DFT results

Crystal, Space group, System, Theory, Remark, Result
Rh2O3(II)-type Fe₂O₃, -, "O-site Cl (ClO) (site 1 of 2), 1 out of 24", r²SCAN+rVV10, "doubtful: the moment doesn't fit the electron count, so bands are partly filled on this k-mesh", net spin magnetisation per cell 77.19 μB; maximum local spin moment 4.056 μB
Ga₂Al₅As₂Sb₅, R3m, "neutral antisite Al on the Sb sublattice (AlSb) (site 2 of 5), simulation box of 42 atoms", TASK, "doubtful: the moment doesn't fit the electron count, so bands are partly filled on this k-mesh", net spin magnetisation per cell 0.890 μB; maximum local spin moment 0.083 μB
BaTiO₃ (barium titanium oxide), C222₁, "Ba-site Gd (GdBa) (site 1 of 2), 1 out of 6", HSE06 hybrid DFT, doubtful, net spin magnetisation per cell 6.5 μB; maximum local spin moment 6.945 μB
Cs₆Fe₂O₅ (cesium iron oxide), Cm, "Fe-site Cr (CrFe) (site 1 of 2), 1 out of 4", HSE06 hybrid DFT, -, net spin magnetisation per cell 2 μB; maximum local spin moment 3.356 μB
2H-WSe₂, P6₃/mmc, "W-site Fe (FeW), 1 out of 8", rVV10, -, net spin magnetisation per cell 2 μB; maximum local spin moment 1.977 μB
Ga8As7Sb, Pm, "Fe substituting for Ga (site 3 of 8), 1 in 16", DFT (PBEsol), "doubtful: the moment doesn't fit the electron count, so bands are partly filled on this k-mesh", net spin magnetisation per cell 3.887 μB; maximum local spin moment 2.967 μB
MnGe₂ (manganese germanide), I4/mcm, "Mn-site Zn (ZnMn), 1 out of 8", DFT-LDA, doubtful: the result may owe much to the strain of another method's geometry, net spin magnetisation per cell 8.72 μB; maximum local spin moment 2.467 μB
ScIn₂AlO₆ (scandium indium aluminum oxide), C2/m, "O-site N (NO) (3-fold site), 1 out of 24", r²SCAN+D3(BJ)-ATM, -, net spin magnetisation per cell 1 μB; maximum local spin moment 0.723 μB
ordered Ga₀.₂₅Al₀.₇₅N, I4̄2m, "neutral Al vacancy (VAl) (site 1 of 2), simulation box of 40 atoms", DFT (PBEsol), -, net spin magnetisation per cell 3 μB; maximum local spin moment 0.481 μB
orthorhombic MgGeN₂, Pna2₁, "Mg-site vanadium, 1 out of 8", DFT (PBEsol), -, net spin magnetisation per cell 2.926 μB; maximum local spin moment 1.974 μB
kagome-staircase Ni₃V₂O₈, -, "vanadium-site Al (Al_V), 1 out of 4", DFT (PBEsol), -, net spin magnetisation per cell 10 μB; maximum local spin moment 1.450 μB
YZn₃N₃ (yttrium zinc nitride), P6₃/mmc, "N-site Si (SiN) (6-fold site), 16.7% Si doping", r²SCAN+D3(BJ)-ATM, doubtful, net spin magnetisation per cell 0.086 μB; maximum local spin moment 0.027 μB
MgCdZn₂Te₄ (magnesium cadmium zinc telluride), I4̄, "Zn-site vanadium (site 1 of 2), 1 out of 8", r2SCAN meta-GGA, -, net spin magnetisation per cell 3 μB; maximum local spin moment 2.687 μB
α-CaF₂, -, "Ca-site Cu (CuCa), 1 out of 8", r2SCAN meta-GGA, -, net spin magnetisation per cell 1 μB; maximum local spin moment 0.796 μB
palmierite-type Sr₃V₂O₈, -, "Sr-site Ir (Ir_Sr) (10-fold site), 1 out of 6", r2SCAN meta-GGA, -, net spin magnetisation per cell 3 μB
Lu₂GeSiO₇, Cm, "neutral Lu vacancy (VLu), simulation box of 33 atoms", BLYP+D3, -, net spin magnetisation per cell 3 μB; maximum local spin moment 0.577 μB